DFT results

Calculations on CsRbGa2Br8 [R-3] with r²SCAN+rVV10 yield a n(Cs 5p) per atom summed over filled states of 6.0, a Cs 5p-band center vs. VBM (occupied states) of -6.21 eV, a n(Rb 4p) per atom summed over filled states of 6.0, a Rb 4p-band center vs. VBM (occupied states) of -8.96 eV, a n(Ga 4s) per atom summed over filled states of 0.9 and a Ga 4s-band center vs. VBM (occupied states) of -6.74 eV. Calculations on Fe4GeO8 [C2/m] with r²SCAN+U yield a n(O 2p) per atom summed over filled states of 5.1 and an O 2p-band center vs. VBM (occupied states) of -2.87 eV. With DFT (r2SCAN), we obtain for Zn15Mg2La2 [R-3m, no. 166] a n(La 5d) per atom summed over filled states of 3.4, an occupied La 5d band center relative to the Fermi level of -1.95 eV, a n(La 4f) per atom summed over filled states of 0.2, an occupied La 4f band center relative to the Fermi level of -1.44 eV, a n(Zn 3d) per atom summed over filled states of 10 and an occupied Zn 3d band center relative to the Fermi level of -7.59 eV. Calculations on LaNiIr2 [R-3m] with DFT (r2SCAN) yield a n(Ir 5d) per atom summed over filled states of 7.9 and an occupied Ir 5d band center relative to the Fermi level of -2.90 eV. With r²SCAN+rVV10, we obtain for CuBaSb [I4_1md, no. 109] a n(Sb 5p) per atom summed over filled states of 4.6 and a Sb 5p-band center vs. VBM (occupied states) of -2.07 eV. With DFT (r2SCAN), we obtain for α-Al3Ce [P6_3/mmc, no. 194] a n(Ce 5d) per atom summed over filled states of 2.6, an occupied Ce 5d band center relative to the Fermi level of -1.91 eV, a n(Ce 4f) per atom summed over filled states of 1.1, an occupied Ce 4f band center relative to the Fermi level of -0.25 eV, a n(Al 3p) per atom summed over filled states of 2.0 and an occupied Al 3p band center relative to the Fermi level of -2.75 eV. Calculations on VCe2Na3Se6 [C2/m, no. 12] with r²SCAN+rVV10 yield a n(Ce 5d) per atom summed over filled states of 2.0, a n(Ce 4f) per atom summed over filled states of 1.2, an occupied Ce 4f band center relative to the Fermi level of -0.57 eV, a n(V 3d) per atom summed over filled states of 3.7, an occupied V 3d band center relative to the Fermi level of -0.91 eV and a n(Se 4p) per atom summed over filled states of 4.8. With r²SCAN+rVV10, we obtain for C16H12N2OS [P-1, no. 2] a n(N 2p) per atom summed over filled states of 3.4, a N 2p-band center vs. VBM (occupied states) of -5.04 eV, a n(S 3p) per atom summed over filled states of 3.9 and a S 3p-band center vs. VBM (occupied states) of -3.35 eV. Calculations on InPtPdLa [P-3m1, no. 164] with DFT (r2SCAN) yield a n(Pt 5d) per atom summed over filled states of 9.0, an occupied Pt 5d band center relative to the Fermi level of -3.21 eV, a n(In 5s) per atom summed over filled states of 1.2, an occupied In 5s band center relative to the Fermi level of -6.06 eV, a n(In 5p) per atom summed over filled states of 2.0 and an occupied In 5p band center relative to the Fermi level of -2.96 eV. With DFT (r2SCAN), we obtain for Co6Sn5B2 [P-62m] a n(B 2p) per atom summed over filled states of 2.6 and an occupied B 2p band center relative to the Fermi level of -4.62 eV. With r²SCAN+rVV10, we obtain for LaCsTe2 [R-3m, no. 166] a n(Cs 5p) per atom summed over filled states of 6.0, a Cs 5p-band center vs. VBM (occupied states) of -8.22 eV, a n(La 5d) per atom summed over filled states of 1.8, a n(La 4f) per atom summed over filled states of 0.2, a La 4f-band center vs. VBM (occupied states) of -0.64 eV and a n(Te 5s) per atom summed over filled states of 1.8. With r²SCAN+rVV10, we obtain for YNaTe2 [R-3m, no. 166] a n(Y 4d) per atom summed over filled states of 1.8, a n(Te 5s) per atom summed over filled states of 1.7, a Te 5s-band center vs. VBM (occupied states) of -10.27 eV, a n(Te 5p) per atom summed over filled states of 4.8 and a Te 5p-band center vs. VBM (occupied states) of -1.83 eV. With DFT (r2SCAN), we obtain for Sc6BiSe2S3 [C2/m, no. 12] a n(Bi 6s) per atom summed over filled states of 1.6, an occupied Bi 6s band center relative to the Fermi level of -11.54 eV, a n(Bi 6p) per atom summed over filled states of 3.9, an occupied Bi 6p band center relative to the Fermi level of -2.78 eV, a n(Sc 3d) per atom summed over filled states of 2.0 and an occupied Sc 3d band center relative to the Fermi level of -3.13 eV. Calculations on GaRh4La2Si3 [P-4m2, no. 115] with DFT (r2SCAN) yield a n(Ga 4s) per atom summed over filled states of 1.1, an occupied Ga 4s band center relative to the Fermi level of -6.87 eV, a n(Ga 4p) per atom summed over filled states of 2.0, an occupied Ga 4p band center relative to the Fermi level of -3.56 eV, a n(Si 3p) per atom summed over filled states of 2.7 and an occupied Si 3p band center relative to the Fermi level of -3.54 eV. With DFT (r2SCAN), we obtain for Cr3V3As2 [R32, no. 155] a n(V 3d) per atom summed over filled states of 4.1, an occupied V 3d band center relative to the Fermi level of -2.25 eV, a n(Cr 3d) per atom summed over filled states of 5.4, an occupied Cr 3d band center relative to the Fermi level of -2.23 eV, a n(As 4s) per atom summed over filled states of 1.4 and an occupied As 4s band center relative to the Fermi level of -13.15 eV. Calculations on PuCoO4 [Cmmm, no. 65] with r²SCAN+U yield a n(O 2p) per atom summed over filled states of 4.6 and an O 2p-band center vs. VBM (occupied states) of -3.15 eV. Calculations on Ag3PSe4 [I-42m, no. 121] with r²SCAN+rVV10 yield a n(Ag 4d) per atom summed over filled states of 9.8, an Ag 4d-band center vs. VBM (occupied states) of -3.53 eV, a n(P 3p) per atom summed over filled states of 2.9, a n(Se 4p) per atom summed over filled states of 4.6 and a Se 4p-band center vs. VBM (occupied states) of -3.12 eV. Calculations on SnMgTeO6 [P-31c, no. 163] with DFT (r2SCAN) yield a n(Te 5p) per atom summed over filled states of 1.2, a Te 5p-band center vs. VBM (occupied states) of -5.15 eV, a n(O 2p) per atom summed over filled states of 5.1 and an O 2p-band center vs. VBM (occupied states) of -2.33 eV. Calculations on GaAuCu2 [Pmmn, no. 59] with DFT (r2SCAN) yield a n(Ga 4p) per atom summed over filled states of 2.7 and an occupied Ga 4p band center relative to the Fermi level of -4.14 eV. Calculations on C13H19NO7 [P2_1, no. 4] with r²SCAN+rVV10 yield a n(C 2p) per atom summed over filled states of 2.6, a C 2p-band center vs. VBM (occupied states) of -5.54 eV, a n(H 1s) per atom summed over filled states of 0.6, a H 1s-band center vs. VBM (occupied states) of -5.61 eV, a n(O 2p) per atom summed over filled states of 4.6 and an O 2p-band center vs. VBM (occupied states) of -3.91 eV. Calculations on Pd4TiZrHfP4 [Pm, no. 6] with DFT (r2SCAN) yield a n(Hf 5d) per atom summed over filled states of 3.0, an occupied Hf 5d band center relative to the Fermi level of -3.41 eV, a n(Zr 4d) per atom summed over filled states of 3.1, an occupied Zr 4d band center relative to the Fermi level of -3.22 eV, a n(Ti 3d) per atom summed over filled states of 2.9 and an occupied Ti 3d band center relative to the Fermi level of -2.37 eV. With DFT (r2SCAN), we obtain for Ba2GaSi [Amm2] a n(Si 3p) per atom summed over filled states of 3.6 and an occupied Si 3p band center relative to the Fermi level of -1.67 eV. With r²SCAN+rVV10, we obtain for PaTl5Se5 [C2/m, no. 12] a n(Se 4p) per atom summed over filled states of 4.4 and a Se 4p-band center vs. VBM (occupied states) of -1.95 eV. With DFT (r2SCAN), we obtain for ordered Ba0.75Ca0.25O [Amm2, no. 38] a n(Ba 5p) per atom summed over filled states of 6.0, a Ba 5p-band center vs. VBM (occupied states) of -10.96 eV, a n(O 2p) per atom summed over filled states of 5.4 and an O 2p-band center vs. VBM (occupied states) of -1.19 eV. With DFT (r2SCAN), we obtain for PbVO6P [P2_1/c, no. 14] a n(P 3p) per atom summed over filled states of 1.0, a P 3p-band center vs. VBM (occupied states) of -5.20 eV, a n(O 2p) per atom summed over filled states of 4.9 and an O 2p-band center vs. VBM (occupied states) of -2.76 eV. Calculations on C32H28N4NiO8 [P-1, no. 2] with r²SCAN+rVV10 yield a n(C 2p) per atom summed over filled states of 2.7, a C 2p-band center vs. VBM (occupied states) of -5.60 eV, a n(O 2p) per atom summed over filled states of 4.8 and an O 2p-band center vs. VBM (occupied states) of -4.11 eV. With r²SCAN+rVV10, we obtain for Tl3AtCl2 [C2/c, no. 15] a n(Tl 6s) per atom summed over filled states of 1.9, a Tl 6s-band center vs. VBM (occupied states) of -4.43 eV, a n(Tl 6p) per atom summed over filled states of 0.8, a n(At 6p) per atom summed over filled states of 5.1, an At 6p-band center vs. VBM (occupied states) of -1.80 eV and a n(Cl 3p) per atom summed over filled states of 5.5. Calculations on SnAg3Sr3 [C2/m, no. 12] with DFT (r2SCAN) yield a n(Ag 4d) per atom summed over filled states of 9.9, an occupied Ag 4d band center relative to the Fermi level of -4.88 eV, a n(Sn 5s) per atom summed over filled states of 1.7, an occupied Sn 5s band center relative to the Fermi level of -7.13 eV, a n(Sn 5p) per atom summed over filled states of 4.0 and an occupied Sn 5p band center relative to the Fermi level of -1.61 eV. Calculations on HgPuS2O8 [C2/m, no. 12] with r²SCAN+rVV10 yield a n(S 3p) per atom summed over filled states of 1.2, an occupied S 3p band center relative to the Fermi level of -7.72 eV, a n(O 2p) per atom summed over filled states of 4.8 and an occupied O 2p band center relative to the Fermi level of -4.49 eV. With DFT (r2SCAN), we obtain for AgRhLa3 [Cmcm, no. 63] a n(La 5d) per atom summed over filled states of 2.2, an occupied La 5d band center relative to the Fermi level of -1.65 eV, a n(La 4f) per atom summed over filled states of 0.2, an occupied La 4f band center relative to the Fermi level of -1.82 eV, a n(Rh 4d) per atom summed over filled states of 8.2 and an occupied Rh 4d band center relative to the Fermi level of -2.85 eV. Calculations on CdCuKF6 [Imma, no. 74] with DFT (r2SCAN) yield a n(F 2p) per atom summed over filled states of 5.7 and a F 2p-band center vs. VBM (occupied states) of -2.18 eV. Calculations on SrAl2O4 [Ama2] with DFT (r2SCAN) yield a n(Al 3p) per atom summed over filled states of 0.7, an Al 3p-band center vs. VBM (occupied states) of -2.88 eV, a n(O 2p) per atom summed over filled states of 5.3 and an O 2p-band center vs. VBM (occupied states) of -1.88 eV.